Computed values

monoclinic Ag$_{2}$CuFeF$_{7}$ [No. 15] by r2SCAN+U -> mean Bader basin volume (Ag) 19.6 Å³, mean Bader basin volume (Cu) 9.0 Å³, mean Bader basin volume (Fe) 7.1 Å³, mean Bader basin volume (F) 13.1 Å³
MgCdSe2 [Pmc21] by r2SCAN+rVV10 -> mean Bader basin volume (Mg) 6.8 Å³, mean Bader basin volume (Cd) 21.9 Å³, mean Bader basin volume (Se) 40.0 Å³
MgRh2In2 [Imma] by r2SCAN meta-GGA -> mean Bader basin volume (Mg) 6.1 Å³, mean Bader basin volume (Rh) 22.9 Å³, mean Bader basin volume (In) 21.0 Å³
Ca3Ni6As5 [Pmmn] by r2SCAN meta-GGA -> mean Bader basin volume (Ca) 12.8 Å³, mean Bader basin volume (Ni) 13.7 Å³, mean Bader basin volume (As) 21.2 Å³
Na3EuF7 [Cm] by r2SCAN meta-GGA -> mean Bader basin volume (Na) 8.5 Å³, mean Bader basin volume (Eu) 13.7 Å³, mean Bader basin volume (F) 16.4 Å³
monoclinic Hg$_{2}$As$_{3}$Cl [No. 15] by r2SCAN+rVV10 -> mean Bader basin volume (Hg) 25.0 Å³, mean Bader basin volume (As) 23.1 Å³, mean Bader basin volume (Cl) 28.9 Å³
monoclinic Y$_{6}$CO$_{5}$ [No. 12] by r2SCAN meta-GGA -> mean Bader basin volume (Y) 14.0 Å³, mean Bader basin volume (C) 18.2 Å³, mean Bader basin volume (O) 13.7 Å³
Na2CeMnCl8 [P2/m] by r2SCAN+U+rVV10 -> mean Bader basin volume (Na) 9.1 Å³, mean Bader basin volume (Ce) 17.8 Å³, mean Bader basin volume (Mn) 11.7 Å³, mean Bader basin volume (Cl) 32.6 Å³
Ta5Cr4Mn [P4/mmm] by r2SCAN meta-GGA -> mean Bader basin volume (Ta) 15.9 Å³, mean Bader basin volume (Cr) 13.3 Å³, mean Bader basin volume (Mn) 14.1 Å³
monoclinic FrLiPbS$_{2}$ [No. 12] by r2SCAN+rVV10 -> mean Bader basin volume (Fr) 43.4 Å³, mean Bader basin volume (Li) 3.6 Å³, mean Bader basin volume (Pb) 32.2 Å³, mean Bader basin volume (S) 36.3 Å³
orthorhombic Sr$_{2}$TeSe$_{5}$ [No. 18] by r2SCAN+rVV10 -> mean Bader basin volume (Sr) 18.7 Å³, mean Bader basin volume (Te) 23.2 Å³, mean Bader basin volume (Se) 31.2 Å³
tetragonal LaRhIrSnP [No. 129] by r2SCAN meta-GGA -> mean Bader basin volume (La) 19.9 Å³, mean Bader basin volume (Rh) 20.4 Å³, mean Bader basin volume (Ir) 18.7 Å³, mean Bader basin volume (Sn) 20.5 Å³, mean Bader basin volume (P) 14.7 Å³
rhombohedral Y$_{2}$Ni$_{6}$B [No. 166] by r2SCAN meta-GGA -> mean Bader basin volume (Y) 13.0 Å³, mean Bader basin volume (Ni) 13.8 Å³, mean Bader basin volume (B) 8.6 Å³
monoclinic YSc$_{2}$ZrAs$_{4}$ [No. 10] by r2SCAN meta-GGA -> mean Bader basin volume (Y) 14.8 Å³, mean Bader basin volume (Sc) 11.2 Å³, mean Bader basin volume (Zr) 14.8 Å³, mean Bader basin volume (As) 29.7 Å³
rhombohedral Na$_{6}$SeO$_{6}$ [No. 148] by r2SCAN meta-GGA -> mean Bader basin volume (Na) 8.9 Å³, mean Bader basin volume (Se) 7.0 Å³, mean Bader basin volume (O) 16.5 Å³
tetragonal Sc$_{2}$IrPt$_{3}$Ge$_{4}$ [No. 115] by r2SCAN meta-GGA -> mean Bader basin volume (Sc) 11.9 Å³, mean Bader basin volume (Pt) 23.1 Å³, mean Bader basin volume (Ir) 19.9 Å³, mean Bader basin volume (Ge) 14.9 Å³